Simulation summary

CdSnAs2 (space group R-3m), neutral As-on-Sn antisite, 28-atom cell, from the pure elements; r2SCAN meta-GGA; defect formation energy 0.62 eV
Mo4WTaP6 (space group Pmm2, orthorhombic), neutral phosphorus vacancy (VP) (site 2 of 4), 24-site supercell, all Δμ = 0 relative to the elemental phases; SevenNet-0 (machine-learned potential); defect formation energy 2.28 eV
Os2CsO6 (space group I41/amd, tetragonal), neutral native osmium interstitial (Os_i), 36-site supercell, all Δμ = 0 relative to the elemental phases; MACE-MPA-0 (machine-learned potential) (remark: doubtful); defect formation energy 3.76 eV
GaTe, neutral gallium vacancy (VGa) in a sheet, supercell of 36 atoms, under tellurium-rich conditions; DFT (PBE); defect formation energy 1.45 eV
LiHgP (space group R3m), neutral Hg vacancy, under +3% of biaxial strain in the (111) plane, 24-atom cell, from the pure elements; PET-OMat-S+D3(BJ) (machine-learned potential); defect formation energy 1.70 eV
SnGeSi2O8 (space group C2, monoclinic), neutral oxygen vacancy (VO) (site 2 of 4), 24-site supercell, all Δμ = 0 relative to the elemental phases; MACE-MPA-0 (machine-learned potential); defect formation energy 3.92 eV
InBaBO3F2 (space group P-62c, hexagonal), neutral barium vacancy (VBa), 48-site supercell, all Δμ = 0 relative to the elemental phases; MACE-MPA-0 (machine-learned potential); defect formation energy 6.44 eV
Ga2InScO6 (space group R3, rhombohedral), neutral gallium vacancy (VGa) (site 2 of 2), 40-site supercell, all Δμ = 0 relative to the elemental phases; DFT (PBEsol); defect formation energy 9.13 eV
O3-TiNaO2, neutral antisite sodium on the titanium sublattice (NaTi), 28-site supercell, all Δμ = 0 relative to the elemental phases; r2SCAN meta-GGA (remark: doubtful: it includes the strain energy of another functional's geometry); defect formation energy 0.56 eV
AgSe (space group F-43m, cubic), neutral antisite selenium on the silver sublattice (SeAg), supercell of 32 atoms, under selenium-rich conditions; r2SCAN meta-GGA; defect formation energy 0.22 eV
NbZrHf2O8 (space group Amm2, orthorhombic), neutral oxygen vacancy (VO) (site 4 of 6), 24-site supercell, all Δμ = 0 relative to the elemental phases; DFT (PBEsol); defect formation energy 5.15 eV
ordered Hf0.75Zr0.25O2 (space group Pmm2, orthorhombic), neutral hafnium vacancy (VHf) (site 1 of 2), 24-site supercell, all Δμ = 0 relative to the elemental phases; DFT (PBEsol); defect formation energy 16.58 eV
ordered Ge0.5Si0.5O2 (space group P-421m, tetragonal), neutral oxygen vacancy (VO) (next to 2 Ge and 1 Si), 24-site supercell, all Δμ = 0 relative to the elemental phases; PBEsol+D3(BJ) (remark: doubtful: it includes the strain energy of another functional's geometry); defect formation energy 4.94 eV
AlGa2PAs2 (space group Pm, monoclinic), neutral antisite arsenic on the gallium sublattice (AsGa) (site 3 of 4), 24-site supercell, all Δμ = 0 relative to the elemental phases; SevenNet-l3i5 (machine-learned potential); defect formation energy 1.30 eV
HfTe5 (space group Cmcm, orthorhombic), neutral hafnium vacancy (VHf), supercell of 36 atoms, under tellurium-rich conditions; r2SCAN+D3(BJ); defect formation energy 1.58 eV
Sc2GaLaO6 (space group R3, rhombohedral), neutral hydrogen in an interstitial position (H_i), 40-site supercell, all Δμ = 0 relative to the elemental phases; DFT (PBE); defect formation energy 2.51 eV
Pb2SSe (space group R-3m), neutral Pb vacancy, 28-atom cell, from the pure elements; DFT (PBEsol); defect formation energy 2.35 eV
SnSi2O6 (space group C2), neutral Sn vacancy, 36-atom cell, from the pure elements; MACE-MPA-0 (machine-learned potential); defect formation energy 11.49 eV
B2 AlNi, neutral antisite nickel on the aluminum sublattice (NiAl), supercell of 32 atoms, under nickel-rich conditions; DFT (PBEsol); defect formation energy -0.32 eV
AlGa3In2As6 (space group P1, triclinic), neutral antisite arsenic on the indium sublattice (AsIn) (site 2 of 2), 24-site supercell, all Δμ = 0 relative to the elemental phases; MACE-MPA-0 (machine-learned potential); defect formation energy 1.29 eV
Si-XII, neutral native silicon interstitial (Si_i), 32-site supercell, all Δμ = 0 relative to the elemental phases; DFT (PBE); defect formation energy 2.64 eV
SnPb2Se3 (space group P-3m1, trigonal), neutral tin vacancy (VSn), 24-site supercell, all Δμ = 0 relative to the elemental phases; MACE-MPA-0 (machine-learned potential); defect formation energy 1.26 eV
ordered SnS1.25Se0.75 (space group P3m1, trigonal), neutral antisite selenium on the tin sublattice (SeSn) (site 2 of 4), 36-site supercell, all Δμ = 0 relative to the elemental phases; MACE-MPA-0+D3(BJ) (machine-learned potential); defect formation energy 1.87 eV
AlIn2Sc3N6 (space group Cm, monoclinic), neutral nitrogen vacancy (VN) (next to 2 Al, 1 In and 3 Sc), 36-site supercell, all Δμ = 0 relative to the elemental phases; DFT (PBE) (remark: doubtful: it includes the strain energy of another functional's geometry); defect formation energy 2.78 eV
Sc2YN3 (space group Pmmm, orthorhombic), neutral antisite yttrium on the scandium sublattice (YSc) (site 2 of 3), 24-site supercell, all Δμ = 0 relative to the elemental phases; MACE-MPA-0+D3(BJ) (machine-learned potential); defect formation energy 0.87 eV
TiZr2HfN4 (space group R3m, rhombohedral), neutral boron in an interstitial position (B_i), 32-site supercell, all Δμ = 0 relative to the elemental phases; r2SCAN meta-GGA; defect formation energy 4.85 eV
Hf2S3Se (space group P3m1), neutral S-on-Se antisite, 24-atom cell, from the pure elements; PBE+D3(BJ); defect formation energy -0.56 eV
In4CuAg (space group I422, tetragonal), neutral antisite indium on the copper sublattice (InCu), 24-site supercell, all Δμ = 0 relative to the elemental phases; DFT (PBEsol); defect formation energy 0.43 eV
YMg (space group P-6m2, hexagonal), neutral yttrium vacancy (VY) (next to 3 Mg and 9 Y), supercell of 24 atoms, under magnesium-rich conditions; MS2 (remark: doubtful: it includes the strain energy of another functional's geometry); defect formation energy 1.16 eV
ordered W0.5Mo0.5Se2 (space group P-6m2, hexagonal), neutral selenium vacancy (VSe) (next to 3 Mo), biaxially strained by -1.6% in the (0001) plane, supercell of 24 atoms, pure-element chemical potentials; optB88-vdW; defect formation energy 2.46 eV
Ge7Si5 (space group P1, triclinic), neutral silicon vacancy (VSi) (next to 4 Ge), supercell of 36 atoms, under germanium-rich conditions; DFT (PBEsol); defect formation energy 2.64 eV
Ga5InTe6 (space group Cm, monoclinic), neutral gallium vacancy (VGa) (site 5 of 5), 36-site supercell, all Δμ = 0 relative to the elemental phases; r2SCAN+D3(BJ) (remark: doubtful: it includes the strain energy of another functional's geometry); defect formation energy 2.36 eV